Simulation summary

DFT (r2SCAN) predicts that Ge3SrW5 (P-1) has a theoretical density of 11.64 g/cc, a signed distance to the hull of all other phases (positive above) of 72 meV/atom, an atomisation energy per atom of 6.04 eV/atom and a total DOS at the Fermi energy of 0.36 per eV per atom.